First-principles data

Within PBE, a neutral Br vacancy in rutile-type CaBr2 (24-atom cell) (remark: doubtful) is found to have a net μ_spin per cell of 0.000 Bohr magnetons and a max. atomic spin moment ms of 0.000 Bohr magnetons.
A neutral P vacancy (site 2 of 5) in Al6P5As (P3m1) (48-atom cell) was studied in vdW-DF-C09 (remark: doubtful: the moment doesn't fit the electron count, so bands are partly filled on this k-mesh), where its net μ_spin per cell equals 0.778 Bohr magnetons and its max. atomic spin moment ms equals 0.135 Bohr magnetons.
Within PBEsol, a Hf dopant on an Y site in M'-YTaO4 (P2/c) (25% Hf) is found to have a net μ_spin per cell of 0.991 Bohr magnetons and a max. atomic spin moment ms of 0.270 Bohr magnetons.
Within WC, a neutral Ga vacancy in GaAl3As3Bi (R3m) (32-atom cell) (remark: doubtful: the moment doesn't fit the electron count, so bands are partly filled on this k-mesh) is found to have a net μ_spin per cell of 0.764 Bohr magnetons and a max. atomic spin moment ms of 0.141 Bohr magnetons.
Within PBE+D3(BJ), a Ge dopant on an As site in monoclinic SbAsF6 (Pm) (1 in 4) is found to have a net μ_spin per cell of 1 Bohr magnetons and a max. atomic spin moment ms of 0.268 Bohr magnetons.
Ru substituting for Ga in CuAu-ordered InGaSb2 (P-4m2) (1 in 8) was studied in PBE (remark: doubtful: the moment doesn't fit the electron count, so bands are partly filled on this k-mesh), where its net μ_spin per cell equals 0.749 Bohr magnetons and its max. atomic spin moment ms equals 0.353 Bohr magnetons.
A Cd dopant on an Al site (next to 1 Al and 3 S) in a sheet of Al2SeS (7.14% Cd) was studied in PBEsol, where its net μ_spin per cell equals 1 Bohr magnetons and its max. atomic spin moment ms equals 0.085 Bohr magnetons.
Within PBE, Bi substituting for Hf (5-fold site) in HfC (P63mc) (1 in 16) (remark: doubtful: the moment doesn't fit the electron count, so bands are partly filled on this k-mesh) is found to have a net μ_spin per cell of 0.555 Bohr magnetons and a max. atomic spin moment ms of 0.055 Bohr magnetons.
A neutral N self-interstitial in β-Si3N4 (28-atom cell) was studied in SCAN, where its net μ_spin per cell equals 1 Bohr magnetons and its max. atomic spin moment ms equals 0.517 Bohr magnetons.
A neutral Sb antisite on the Te site (site 3 of 6) in a sheet of BiSb3Te6 (20-atom cell) was studied in PBEsol (remark: doubtful), where its net μ_spin per cell equals 0.162 Bohr magnetons and its max. atomic spin moment ms equals 0.015 Bohr magnetons.
A neutral Sr vacancy in cubic SrTiO3 (Pm-3m) (40-atom cell) was studied in TPSS (remark: doubtful), where its net μ_spin per cell equals 0.000 Bohr magnetons.
Within r2SCAN, a neutral F self-interstitial in tetragonal Ca3PbF8 (P4/mmm) (24-atom cell) is found to have a net μ_spin per cell of 1 Bohr magnetons and a max. atomic spin moment ms of 0.185 Bohr magnetons.
Within HSEsol, a Mg dopant on an Al site (site 3 of 5) in monoclinic GaAl5P4Sb2 (Cm) (20% Mg) (remark: doubtful) is found to have a net μ_spin per cell of 0.000 Bohr magnetons and a max. atomic spin moment ms of 0.000 Bohr magnetons.
A neutral Al vacancy in gamma-LiAlO2 (32-atom cell) was studied in PBE, where its net μ_spin per cell equals 3 Bohr magnetons and its max. atomic spin moment ms equals 0.517 Bohr magnetons.
A neutral Ge self-interstitial in diamond-cubic Ge (32-atom cell) was studied in PBE (remark: doubtful: the moment doesn't fit the electron count, so bands are partly filled on this k-mesh), where its net μ_spin per cell equals 0.595 Bohr magnetons and its max. atomic spin moment ms equals 0.025 Bohr magnetons.
Within PBE, a Br dopant on a Te site in wurtzite MgTe (P63mc) (under -0.5% of biaxial strain in the (0001) plane, 1 in 18) (remark: doubtful) is found to have a net μ_spin per cell of 0.451 Bohr magnetons and a max. atomic spin moment ms of 0.010 Bohr magnetons.
Within HSE06, a neutral P vacancy in zinc-blende GaP (F-43m) (32-atom cell) (remark: doubtful) is found to have a net μ_spin per cell of 0.500 Bohr magnetons and a max. atomic spin moment ms of 0.026 Bohr magnetons.
Within PBE, a neutral Zr vacancy in cubic BaZrO3 (Pm-3m) (40-atom cell) (remark: doubtful: the moment doesn't fit the electron count, so bands are partly filled on this k-mesh) is found to have a net μ_spin per cell of 3.333 Bohr magnetons and a max. atomic spin moment ms of 0.280 Bohr magnetons.
Within PBEsol+D3(BJ), a neutral Mg vacancy (site 2 of 2) in Mg2GeSiN4 (P21) (32-atom cell) is found to have a net μ_spin per cell of 2 Bohr magnetons and a max. atomic spin moment ms of 0.389 Bohr magnetons.
A neutral Ni self-interstitial in fcc Ni (27-atom cell) was studied in PBE (remark: doubtful: the k-mesh, or the interpolation on it, may be too coarse), where its net μ_spin per cell equals 17.09 Bohr magnetons.
A neutral Mo vacancy in 2H-MoS2 (P63/mmc) (under +2% of biaxial strain in the (0001) plane, 24-atom cell) was studied in r2SCAN (remark: doubtful), where its net μ_spin per cell equals 1.938 Bohr magnetons and its max. atomic spin moment ms equals 0.242 Bohr magnetons.
Within rev-vdW-DF2, a neutral Mo vacancy (site 1 of 3) in Mo2SeTe3 (P-6m2) (36-atom cell) (remark: doubtful: the moment doesn't fit the electron count, so bands are partly filled on this k-mesh) is found to have a net μ_spin per cell of 0.511 Bohr magnetons and a max. atomic spin moment ms of 0.042 Bohr magnetons.
S substituting for I in a sheet of CdI2 (under +1% of biaxial strain in its plane, 12.5% S) was studied in r2SCAN, where its net μ_spin per cell equals 1 Bohr magnetons and its max. atomic spin moment ms equals 0.474 Bohr magnetons.
A neutral Sn vacancy (site 2 of 2) in orthorhombic Sn3GeO8 (Cmmm) (24-atom cell) was studied in rev-vdW-DF2, where its net μ_spin per cell equals 3.987 Bohr magnetons and its max. atomic spin moment ms equals 0.468 Bohr magnetons.